[DD-r²SCAN] InP, C-C pair (C(P)–C(P)), lowest formation energy configuration for each q (remark: the pair may not be bound): transition level above valence band (+2/-2) = 0.76 eV, pressure coefficient of the transition level's height above the valence band (+2/-2) = -59 meV/GPa, pressure coefficient of the transition level's depth below the conduction band (+2/-2) = 147 meV/GPa
[r²SCAN] α-quartz O2Si, Al-H pair (Al(Si)–H(i)), total magnetic moment 1 μB for q = -1 and 0 μB for q = -2 (remark: one charge is never the lowest (negative U); the pair isn't bound at some charges; this method missed its lab check): transition level above valence band (-1/-2) = 4.98 eV, transition level below conduction band (-1/-2) = 1.62 eV